First-principles data

## wurtzite GaN doped with 12.5% Sc on the cation sites, cell and ions relaxed to zero stress, one Ga$_{42}$Sc$_{6}$N$_{48}$ SQS cell, single ferroelectric domain
HSE results
remark: the same calculation in r2SCAN+rVV10 missed its lab check
piezoelectric constant d33: 4.5 pm/V
piezoelectric constant d31: -2.0 pm/V
piezoelectric constant d15: -3.1 pm/V
piezoelectric constant d33,f of a clamped film (along c): 3.17 pm/V

## MoF$_{5}$/Mo$_{3}$Si(110) (Si-terminated)
optB88-vdW//rev-vdW-DF2 results
remark: the same calculation in rev-vdW-DF2 missed its lab check on binding energies; some starts fell apart, so it may be short-lived
harmonic free energy of adsorption at 10 Pa (200 °C): -1.38 eV
harmonic free energy of adsorption at 10 Pa (300 °C): -1.07 eV
harmonic free energy of adsorption at 10 Pa (400 °C): -0.77 eV

## a-InGaZnO$_{4}$ (cooling rate 3 K/ps), Zn atom (bonded to 4 O; to 5 O without the defect; 2.50 Å from the defect) at an O vacancy holding one H (charge +1; as H on metal; the missing O was bonded to 1 In, 1 Ga and 2 Zn; nearest metals Ga at 1.9 Å, Zn at 2.1 Å, Zn at 2.5 Å, In at 2.6 Å and Ga at 3.5 Å)
HSE06 on r2SCAN geometries results
remark: such values missed their lab check; a learned potential made the glass
quadrupole coupling C_Q of ⁶⁷Zn: -30.5 MHz

## Ag in Fm$\bar{3}$m, interstitial H, minimum-energy configuration, H uptake from H$_{2}$ gas
r2SCAN+rVV10 on rescaled r2SCAN geometries results
solution energy (without zero-point energy): 0.67 eV
solution energy (with zero-point energy from r2SCAN): 0.62 eV

## gaseous NbH3, name: niobium trihydride
r2SCAN-D4//ωB97X-D3(BJ) results
remark: not checked against measurements
anion vertical detachment energy: 1.53 eV

## Si, interstitial Co neighboring a C substitutional, charge 0, spin 1/2, about C2v symmetry, nucleus: Si with 4 Si at 2.35 to 2.40 Å and 1 Co at 2.50 Å, 2.5 Å from the atom with the most spin
DD-PBE0 on HSE06 geometries results
net spin on the atom (in its Voronoi cell): -0.018 electrons

## otherwise H-saturated Ge(110), reaction SiCl2(g) → SiCl2* (addition to dangling bonds; the Si atom bridges the two sites) at two bonded surface atoms (bare Ge and bare Ge), periodic surface cell, 1.36 nm²
RPBE//r2SCAN+rVV10 results
remark: not checked against measurements
reaction energy (from the separated reactants to the product): -0.72 eV

## SiH$_{2}$CH$_{3}$ on Co(0001)
RPBE//rev-vdW-DF2 results
remark: the same calculation in rev-vdW-DF2 missed its lab check
formation energy (against CH4(g), SiH4(g) and H2(g)): -0.66 eV